At the DD-PBE0 on HSE06 geometries level, a H interstitial defect adjacent to substitutional Au in elemental silicon (Si) (charge -1, spin 1/2, about C1 symmetry, nucleus: Au with 1 H at 1.62 Å and 4 Si at 2.39 to 2.45 Å, part of the defect, 2.45 Å from the atom with the most spin) (remark: transition-metal guests' couplings missed their lab check; the orbital term is left out, and may be large) shows an isotropic hyperfine parameter a for ¹⁹⁷Au of -19.5 MHz and a gold-197 anisotropic hf parameter b (A∥ = a + 2b) of 17.4 MHz.